Computed values

An Al atom occupying a Si lattice site complexed with a Mg atom occupying a Si lattice site in 4H-SiC (4H polytype, charge 0, spin 3/2, on the hexagonal site of Si and the quasi-cubic site of Si, about Cs symmetry, nucleus: C with 3 Si at 1.85 Å and 1 Al at 1.99 Å, 3.03 Å from the atom with the most spin) was studied in HSE06 hybrid DFT, where its ¹³C Fermi contact term a equals 5.65 MHz, its dipolar ¹³C hyperfine coupling constant T (A∥ = a_iso + 2T) equals 2.48 MHz, its local spin population from Voronoi analysis equals 0.071 electrons, its s-orbital spin population in the atom's PAW sphere equals 0.004 electrons and its spin-up minus spin-down p occupation in the atom's PAW sphere equals 0.041 electrons.

the cleavage of adsorbed Ru(C6H6)(chd) into surface-bound Ru(C6H6) and chd fragments on Ru(10-11) (chd: 1,3-cyclohexadiene) was studied in r2SCAN+rVV10//rev-vdW-DF2 (remark: the same calculation in rev-vdW-DF2 missed its lab check; the path may rise further; only an estimate, as no saddle converged), where its transition-state energy relative to the adsorbed reactant equals 1.26 eV and its apparent activation barrier, referenced to the gas-phase reactant equals -1.09 eV.